r2SCAN+rVV10 run on Zr2NaAsTe2 (space group R-3m, #166) finished: stiffness coefficient c11 = 112 GPa, stiffness coefficient c12 = 41.8 GPa, stiffness coefficient c13 = 36.3 GPa, stiffness coefficient c33 = 88.7 GPa, stiffness coefficient c44 = 36.0 GPa, stiffness coefficient c14 = -2.2 GPa
r2SCAN+rVV10 run on NaICl2 (space group R-3m) finished: average volume per atom = 30.8 Å³/atom
r2SCAN run on La9Ga4 (space group I4/m) finished: ε″ (interband, 3 eV) = 11, ε″ (interband, 5 eV) = 5.1
r2SCAN+rVV10 run on C15H10MnO7 (space group C2/c, #15) finished: antiferromagnetic ordering temperature = 13 K, mean-field critical temperature = 24 K, asymptotic Curie temperature = -27 K, spin wave (SW) bandwidth WSW = 2.6 meV, spin-wave velocity vsw (maximum) = 1.3 km s⁻¹, lowest magnon propagation speed = 0.87 km s⁻¹
r2SCAN run on Sr2Pt3Au4 (space group Fmmm) (remark: elastically unstable) finished: stiffness coefficient c11 = 171 GPa, stiffness coefficient c12 = 80.0 GPa, stiffness coefficient c13 = 60.2 GPa, stiffness coefficient c22 = 175 GPa, stiffness coefficient c23 = 77.1 GPa, stiffness coefficient c33 = 193 GPa
r2SCAN run on Ca2Pd3 (space group Immm) finished: B0 = 79 GPa
r2SCAN+rVV10 run on Sb4O2S3 (space group P-1, #2) finished: stiffness coefficient c24 = -5.4 GPa, stiffness coefficient c25 = 4.0 GPa, stiffness coefficient c26 = -0.1 GPa, stiffness coefficient c34 = 2.2 GPa, stiffness coefficient c35 = 0.6 GPa, stiffness coefficient c36 = 1.0 GPa
r2SCAN run on Ni4TiZrHfAs4 (space group Pm, #6) finished: shortest Ni–As distance = 2.37 angstrom, shortest Ti–As distance = 2.50 angstrom, shortest Hf–Ni distance = 2.71 angstrom, shortest Zr–As distance = 2.73 angstrom
r2SCAN run on ZnAu2S4O16 (space group Fdd2, #43) finished: Bader partial charge averaged over Zn sites = 1.58 e, Bader partial charge averaged over Au sites = 1.33 e, Bader partial charge averaged over S sites = 4.05 e, Bader partial charge averaged over O sites = -1.28 e
r2SCAN run on KCd2GaO4 (space group I-42m) finished: average volume per atom = 14.8 Å³/atom
r2SCAN run on Sr2HfRuO6 (space group I4/m) finished: magnetic moment = 0.20 μB per atom
r2SCAN run on AuPt3Ba2Si4 (space group P-4m2, #115) finished: B0 = 97 GPa